Simulation summary

When HfSi4C5 (space group R3m) is calculated with DFT (PBE), the density is 5.043 g/cm³, the mean distance to the nearest neighbour is 1.926 Å, the lattice constant a is 3.172 Å, the lattice constant c is 39.77 Å and the mean distance from the Hf site to its 4 nearest neighbours is 2.116 Å.